Simulation summary

1. MgHgF₄ in P4/mmm: DFT (r2SCAN) effective mass of electrons 0.45 m_0
2. SrAg₂Te₂ in P3̄m1: SCAN effective mass of electrons 0.12 m_0
3. Tl₃PS₃ in R3m: optB88-vdW effective mass of electrons 0.56 m_0
4. Ba₃Sb₂S₄Te₂ in R3̄m: rVV10 effective mass of electrons 0.21 m_0
5. Sb₂Te₃ (diantimony tritelluride) in P2₁/m: DFT (r2SCAN) (remark: doubtful: the gap is so narrow that the bands may be inverted) effective mass of electrons 0.11 m_0
6. BiSb₃In₄O₁₂ in Pm: HSE12 effective mass of electrons 0.65 m_0
7. Li₄HgN₂ in R3̄m: DFT-PBEsol effective mass of electrons 0.49 m_0
8. NaBiOTe in P4/nmm: hybrid DFT (HSE06) effective mass of electrons 0.19 m_0
9. GaAl₄PSb₄ in R3m: DFT (r2SCAN) effective mass of electrons 0.14 m_0
10. Cs₂SeF₂Cl₄ in I4/mmm: WC effective mass of electrons 0.89 m_0
11. KY₂NbO₆ in C2/m: DFT (r2SCAN) (remark: doubtful) effective mass of electrons 3.77 m_0
12. LiBaAs in P6₃/mmc: DFT-PBEsol (remark: doubtful) effective mass of electrons 0.37 m_0